According to transition-state theory on r2SCAN+rVV10, the reaction [C2H5S]* + HfCl4 → Cl* + [C2H5S]HfCl3 at a full inhibitor layer of diethyl sulfide (bound by Et2S → C2H5S* + C2H5*; 2.5 per nm²) on clean Ru(0001) (1.57 nm² periodic slab, gas held at 10 Pa) (remark: not checked against measurements; from a constrained structure, not a true saddle; the products lie above the transition state; with estimated vibrations) has an Arrhenius activation energy for reaction from the adsorbed state (250 °C) of 2.13 eV, a log10 of the pre-exponential factor for the reaction from the adsorbed state in s⁻¹ at 250 °C of 13.1, a log10 of the rate constant from the adsorbed state in s⁻¹ at 250 °C of -7.4 and a log10 of the reaction probability per surface collision at 250 °C of -9.7.
At the transition-state theory on optB88-vdW//r2SCAN+rVV10 level, the reaction Mo(NtBu)2(NMe2)2 → Mo(NtBu)2(NMe2)* + NMe2* (Mo(NtBu)2(NMe2)2 = bis(tert-butylimido)bis(dimethylamido)molybdenum) at a full inhibitor layer of aniline (bound by aniline → C6H6N* + ½ H2; 2.0 per nm²), less one molecule per cell, on clean W(110) (1.48 nm² periodic slab, gas held at 10 Pa) (remark: not checked against measurements; with estimated vibrations) shows an Arrhenius activation energy for reaction from the adsorbed state (250 °C) of 0.48 eV, a log10 of the rate constant from the adsorbed state in s⁻¹ at 250 °C of 8.5, a log10 of the reverse rate constant in s⁻¹ at 250 °C of 3.3 and a log10 of the reaction probability per surface collision at 250 °C of 0.0.
According to transition-state theory on optB88-vdW//r2SCAN+rVV10, the reaction pyridine → C5H5N(H)* (in which the surface's O-H bond parts, with what it took from the surface in brackets) on amorphous Ta2O5 surface with an OH density of 4.7 nm⁻² (1.27 nm² periodic slab, gas held at 10 Pa) (remark: r2SCAN+rVV10 missed its lab check on sticking probabilities; from a constrained structure, not a true saddle; one patch of a glass that a learned potential made; the slab has a lower form; with estimated vibrations) has an Arrhenius activation energy for reaction from the adsorbed state (250 °C) of 0.28 eV, a log10 of the rate constant from the adsorbed state in s⁻¹ at 250 °C of 9.7 and a log10 of forward reaction events per site per second at 250 °C, disregarding the reverse reaction of 4.4.
According to transition-state theory on HSE06-D3(BJ)//r2SCAN+rVV10, the reaction O-H* + MoCl5 → O-MoCl4* + HCl at a full inhibitor layer of trimethoxy(phenyl)silane (bound by SiPh(OMe)3 + H* → SiC8H11O2* + CH4O; 2.1 per nm²), less one molecule per cell, on amorphous SiO2 surface with an OH density of 4.1 nm⁻² (1.45 nm² periodic slab, gas held at 10 Pa) (remark: not checked against measurements; one patch of a glass that a learned potential made; the reference layer relaxed to a lower form; the slab has a lower form; with estimated vibrations) has an Arrhenius activation energy for reaction from the adsorbed state (400 °C) of 1.31 eV, a log10 of the rate constant from the adsorbed state in s⁻¹ at 400 °C of 3.4, a log10 of the reverse rate constant in s⁻¹ at 400 °C of 4.1, an E_a for desorption of the gaseous product (Arrhenius, 400 °C) of 0.25 eV, a log10 of the first-order rate constant for desorption of the gaseous product in s⁻¹ at 400 °C of 12.4 and a log10 of the reaction probability per surface collision at 400 °C of -4.3.
According to transition-state theory on r2SCAN+rVV10, the reaction [C4H3S]* + Ru(tmm)(CO)3 → [C4H3S]Ru(tmm)(CO)2* + CO (Ru(tmm)(CO)3 = tricarbonyl(trimethylenemethane)ruthenium) at a full inhibitor layer of thiophene (bound by thiophene → C4H3S* + ½ H2; 3.9 per nm²), less one molecule per cell, on pristine TiN(100) (1.78 nm² periodic slab, gas held at 10 Pa) (remark: not checked against measurements; an unconfirmed saddle; with estimated vibrations) has an Arrhenius activation energy for reaction from the adsorbed state (250 °C) of 2.17 eV, a log10 of the pre-exponential factor for the reaction from the adsorbed state in s⁻¹ at 250 °C of 13.1, a log10 of the rate constant from the adsorbed state in s⁻¹ at 250 °C of -7.8 and a log10 of the reaction probability per surface collision at 250 °C of -13.5.
At the transition-state theory on rev-vdW-DF2//r2SCAN+rVV10 level, the reaction [C6H5N]H* + Hf(NMe2)4 → [C6H5N]Hf(NMe2)3* + HNMe2 (Hf(NMe2)4 = tetrakis(dimethylamido)hafnium) at a full inhibitor layer of aniline (bound by aniline + OH* → C6H6N* + H2O; 4.5 per nm²), less one molecule per cell, on amorphous Al2O3 with 7.2 OH per nm² (1.11 nm² cell, gas at 10 Pa) (remark: not checked against measurements; one patch of a glass that a learned potential made; the slab has a lower form; with estimated vibrations) shows an Arrhenius activation energy for reaction from the adsorbed state (250 °C) of 1.85 eV, a log10 of the rate constant from the adsorbed state in s⁻¹ at 250 °C of -8.9, a log10 of the reverse rate constant in s⁻¹ at 250 °C of 9.9 and a log10 of the reaction probability per surface collision at 250 °C of -23.1.
According to transition-state theory on optB88-vdW//r2SCAN+rVV10, the reaction W(CO)6 → W(CO)5* + CO on a-Si3N4 with 4.3 NH2/nm² and 4.3 NH/nm² (1.16 nm² periodic slab, gas held at 10 Pa) (remark: r2SCAN+rVV10 missed its lab check on sticking probabilities; its edge-sharing tetrahedra may be unusually reactive; one patch of a glass that a learned potential made; the slab has a lower form; with estimated vibrations) has an Arrhenius activation energy for reaction from the adsorbed state (250 °C) of 1.24 eV, a log10 of the rate constant from the adsorbed state in s⁻¹ at 250 °C of 0.4, a log10 of the reverse rate constant in s⁻¹ at 250 °C of 2.9 and a log10 of the reaction probability per surface collision at 250 °C of -11.0.
At the transition-state theory on optB88-vdW//r2SCAN+rVV10 level, the reaction Mo(NtBu)2(NMe2)2 → Mo(NtBu)2(NMe2)* + NMe2* (Mo(NtBu)2(NMe2)2 = bis(tert-butylimido)bis(dimethylamido)molybdenum) at a full inhibitor layer of pyridine (bound by pyridine → C5H4N* + ½ H2; 4.6 per nm²), less one molecule per cell, on bare Mo(110) (1.54 nm² cell, gas at 10 Pa) (remark: not checked against measurements; from a constrained structure, not a true saddle; its electronic state is in doubt; the top may be a constrained point on the way into the layer; with estimated vibrations) shows an Arrhenius activation energy for reaction from the adsorbed state (250 °C) of 2.26 eV and a log10 of the rate constant from the adsorbed state in s⁻¹ at 250 °C of -12.2.
At the transition-state theory on ωB97M-V//r2SCAN+rVV10 level, the reaction Cl* + SiHCl3 → H* + SiCl4 on Cl-terminated Si0.5Ge0.5(100)-(2×1) (one Cl per dimer atom) (1.22 nm² periodic slab, gas held at 10 Pa) (remark: r2SCAN+rVV10 missed its lab check on sticking probabilities; one random arrangement of the alloy) shows an Arrhenius activation energy for reaction from the adsorbed state (250 °C) of 1.89 eV, a log10 of the rate constant from the adsorbed state in s⁻¹ at 250 °C of -6.6, a log10 of the reverse rate constant in s⁻¹ at 250 °C of -9.2 and a log10 of the reaction probability per surface collision at 250 °C of -20.5.
According to transition-state theory on rev-vdW-DF2//r2SCAN+rVV10, the reaction C6H6N* + H2O → aniline + OH* at a full inhibitor layer of aniline (bound by aniline → C6H6N* + ½ H2; 5.4 per nm²) on clean Cu(111) (1.48 nm² periodic slab, gas held at 10 Pa) (remark: r2SCAN+rVV10 missed its lab check on layers' densities and losses; the reference surface relaxed to a lower form) has an Arrhenius activation energy for reaction from the adsorbed state (250 °C) of 0.15 eV, a log10 of the rate constant from the adsorbed state in s⁻¹ at 250 °C of 11.3, a log10 of the reverse rate constant in s⁻¹ at 250 °C of 12.2 and a log10 of the reaction probability per surface collision at 250 °C of -6.1.
At the transition-state theory on r2SCAN+rVV10 level, the reaction HfCl4 → HfCl3* + Cl* at a full inhibitor layer of acetylacetone (enol) (bound by Hacac → C5H7O2* + ½ H2; 2.4 per nm²), less one molecule per cell, on bare Pt(111) (1.67 nm² cell, gas at 10 Pa) (remark: not checked against measurements; from a constrained structure, not a true saddle; with estimated vibrations) shows an Arrhenius activation energy for reaction from the adsorbed state (250 °C) of 0.41 eV, a log10 of the pre-exponential factor for the reaction from the adsorbed state in s⁻¹ at 250 °C of 13.1, a log10 of the rate constant from the adsorbed state in s⁻¹ at 250 °C of 9.2, a log10 of the reverse rate constant in s⁻¹ at 250 °C of 11.5 and a log10 of forward reaction events per site per second at 250 °C, disregarding the reverse reaction of 4.1.
At the transition-state theory on ωB97M-V//r2SCAN+rVV10 level, the reaction Hf(NMe2)4 → HfC8H24N4(H)* (in which the surface's O-H bond parts, with what it took from the surface in brackets; Hf(NMe2)4 = tetrakis(dimethylamido)hafnium) at a full inhibitor layer of (diethylamino)trimethylsilane (bound by SiMe3(NEt2) + H* → SiC3H9* + C4H11N; 2.5 per nm²) on amorphous HfO2 surface with an OH density of 6.7 nm⁻² (1.19 nm² periodic slab, gas held at 10 Pa) (remark: not checked against measurements; one patch of a glass that a learned potential made; with estimated vibrations) shows an Arrhenius activation energy for reaction from the adsorbed state (250 °C) of 0.36 eV, a log10 of the rate constant from the adsorbed state in s⁻¹ at 250 °C of 7.5 and a log10 of forward reaction events per site per second at 250 °C, disregarding the reverse reaction of -1.1.
At the transition-state theory on r2SCAN+rVV10 level, the reaction [C2H3O2]* + HfCl4 → Cl* + [C2H3O2]HfCl3* at a full inhibitor layer of acetic acid (bound by AcOH → C2H3O2* + ½ H2; 6.8 per nm²), less one molecule per cell, on clean Co(0001) (1.47 nm² periodic slab, gas held at 10 Pa) (remark: not checked against measurements; from a constrained structure, not a true saddle; with estimated vibrations) shows an Arrhenius activation energy for reaction from the adsorbed state (250 °C) of 0.45 eV, a log10 of the pre-exponential factor for the reaction from the adsorbed state in s⁻¹ at 250 °C of 13.1, a log10 of the rate constant from the adsorbed state in s⁻¹ at 250 °C of 8.8, a log10 of the reverse rate constant in s⁻¹ at 250 °C of 11.0 and a log10 of forward reaction events per site per second at 250 °C, disregarding the reverse reaction of 4.1.
According to transition-state theory on r2SCAN+rVV10, the reaction Hf(NMe2)4 → C8H23HfN4* + H* (by C-H scission; Hf(NMe2)4 = tetrakis(dimethylamido)hafnium) at a full inhibitor layer of butanal (bound by butanal → C4H7O* + H*; 3.8 per nm²) on clean (001) surface of C54-TiSi2 (1.57 nm² periodic slab, gas held at 10 Pa) (remark: not checked against measurements; an unconfirmed saddle; the inhibitors move aside, over an unknown barrier; the slab has a lower form; with estimated vibrations) has an Arrhenius activation energy for reaction from the adsorbed state (250 °C) of 1.02 eV, a log10 of the pre-exponential factor for the reaction from the adsorbed state in s⁻¹ at 250 °C of 8.1, a log10 of the rate constant from the adsorbed state in s⁻¹ at 250 °C of -1.7 and a log10 of the reaction probability per surface collision at 250 °C of -12.4.